Cu (copper) in #225, cleavage along the (110) plane, fracture between adjacent planes of atoms initially 1.26 Å apart
functional: r²SCAN
traction at a rigid opening displacement of 1.05 Å: 18.7 GPa
traction at a rigid opening displacement of 1.4 Å: 14.0 GPa
traction at a rigid opening displacement of 1.9 Å: 8.53 GPa
traction at a rigid opening displacement of 2.6 Å: 3.86 GPa
traction at a rigid opening displacement of 3.6 Å: 0.97 GPa

Al in Fm-3m, cleavage on the (100) plane, cut between atomic planes 1.99 Å apart
functional: r²SCAN
traction at a rigid opening displacement of 1.4 Å: 6.91 GPa
traction at a rigid opening displacement of 1.9 Å: 3.64 GPa
traction at a rigid opening displacement of 2.6 Å: 1.69 GPa
traction at a rigid opening displacement of 3.6 Å: 0.52 GPa

Si (silicon) in #227, (111) cleavage through a layer of interstitial H, 3.9 H atoms/nm² (1 per 2 primitive surface cells), charge-neutral supercell, cleaved between atomic layers 2.36 Å apart
functional: r²SCAN
traction at a rigid opening displacement of 0.25 Å: 11.5 GPa
traction at a rigid opening displacement of 0.45 Å: 12.9 GPa
traction at a rigid opening displacement of 0.65 Å: 12.3 GPa
traction at a rigid opening displacement of 0.9 Å: 10.7 GPa
traction at a rigid opening displacement of 1.4 Å: 6.99 GPa
traction at a rigid opening displacement of 2.2 Å: 1.37 GPa

Co (cobalt) in #194, cleavage along a (0001) plane doped with Pd at Co sites, 4.78 Pd atoms/nm² (1 per 4 primitive surface cells), charge-neutral supercell, cleaved between atomic layers 1.98 Å apart
functional: GGA-PBEsol
traction at a rigid opening displacement of 0.25 Å: 27.3 GPa
traction at a rigid opening displacement of 0.45 Å: 33.6 GPa
traction at a rigid opening displacement of 0.52 Å: 34.1 GPa
traction at a rigid opening displacement of 0.65 Å: 33.1 GPa
traction at a rigid opening displacement of 0.9 Å: 28.3 GPa
traction at a rigid opening displacement of 1.4 Å: 16.6 GPa

SiC in P63mc, cleavage through a sheet of interstitial H in the (0001) plane, 4H polytype, 24.4 H per nm² or 2 per primitive cell of the plane, neutral cell, cut between atomic planes 1.89 Å apart, with Si outermost on one side and C on the other
functional: r²SCAN
remark: the guests by themselves already part the crystal
traction at a rigid opening displacement of 0.25 Å: 0.26 GPa
traction at a rigid opening displacement of 0.45 Å: 0.33 GPa
traction at a rigid opening displacement of 0.52 Å: 0.35 GPa
traction at a rigid opening displacement of 0.65 Å: 0.33 GPa
traction at a rigid opening displacement of 0.9 Å: 0.26 GPa
traction at a rigid opening displacement of 1.4 Å: 0.22 GPa

Ru (ruthenium) in #194, (0001) cleavage through a layer of interstitial H, 3.95 H atoms/nm² (1 per 4 primitive surface cells), charge-neutral supercell, cleaved between atomic layers 2.13 Å apart
functional: r²SCAN
traction at a rigid opening displacement of 0.25 Å: 30.2 GPa
traction at a rigid opening displacement of 0.45 Å: 36.1 GPa
traction at a rigid opening displacement of 0.52 Å: 36.4 GPa
traction at a rigid opening displacement of 0.65 Å: 35.6 GPa
traction at a rigid opening displacement of 0.9 Å: 31.2 GPa
traction at a rigid opening displacement of 1.4 Å: 19.0 GPa